Computed values

Compound; System; Functional; Remark; Result
fcc Rh(111) / melt-quenched TaN (≈ 10 Å) / fcc Rh(111) trilayer; energetically lowest of 3 small configurations, bottom layer first, close-packed directions parallel, twinned leads; r²SCAN + Landauer transport; "this method missed its lab check on sharp joins of pure metals; a learned potential made the glass; the film is partly ordered; it has moments that may be an artifact"; "specific resistance (resistance × area) 6.05 fΩ m²; mean electron reflection probability 93.1 %; specific Landauer conductance (per unit area) 0.1538 ×10¹⁵ S/m²"
fcc Ir Σ13(320)/[001] STGB; -; PBEsol + Landauer transport; the same calculation in r2SCAN missed its lab check; "specific resistance (resistance × area) 0.339 fΩ m²; mean electron reflection probability 41.1 %; specific Landauer conductance (per unit area) 1.212 ×10¹⁵ S/m²"
Σ5 (310)[001] symmetric tilt grain boundary in θ-CuAl2; -; PBEsol + Landauer transport; "the same calculation in r2SCAN missed its lab check on pure metals' clean boundaries; may include another fault beside the boundary"; "specific resistance (resistance × area) 0.449 fΩ m²; mean electron reflection probability 30.0 %; specific Landauer conductance (per unit area) 0.6697 ×10¹⁵ S/m²"
Σ51 (1 1 10)[1-10] symmetric tilt grain boundary in bcc Ta; -; LAK + Landauer transport; the same calculation in r2SCAN missed its lab check; "specific resistance (resistance × area) 0.599 fΩ m²; mean electron reflection probability 50.3 %; specific Landauer conductance (per unit area) 0.8386 ×10¹⁵ S/m²"
asymmetric 70° (1 -1 0)/(5 -1 -12) GB in C11b-WSi2; -; PBEsol+SOC + Landauer transport; "the same calculation in r2SCAN missed its lab check on pure metals' clean boundaries; sensitive to the cell, as the crystal has few channels"; "specific resistance (resistance × area) 12.5 fΩ m²; average electron reflection coefficient, incident from the (1 -1 0) grain 61.5 %; average electron reflection coefficient, incident from the (5 -1 -12) grain 68.5 %; specific Landauer conductance (per unit area) 0.05178 ×10¹⁵ S/m²"
Σ19 (116)[1-10] symmetric tilt grain boundary in bcc W; -; LAK + Landauer transport; the same calculation in r2SCAN missed its lab check; "specific resistance (resistance × area) 1.57 fΩ m²; mean electron reflection probability 54.8 %; specific Landauer conductance (per unit area) 0.3493 ×10¹⁵ S/m²"
symmetric tilt grain boundary in hcp Re with tilt axis [1-100] and grain boundary plane (11-22); -; PBEsol+SOC + Landauer transport; the same calculation in r2SCAN missed its lab check; "specific resistance (resistance × area) 0.997 fΩ m²; mean electron reflection probability 49.3 %; specific Landauer conductance (per unit area) 0.4945 ×10¹⁵ S/m²"
the Σ51 (117)[1-10] symmetric tilt grain boundary in rock-salt ZrN; -; r²SCAN + Landauer transport; "this method missed its lab check on pure metals' clean boundaries; may not be converged"; "specific resistance (resistance × area) 1.47 fΩ m²; mean electron reflection probability 61.2 %; specific Landauer conductance (per unit area) 0.4159 ×10¹⁵ S/m²"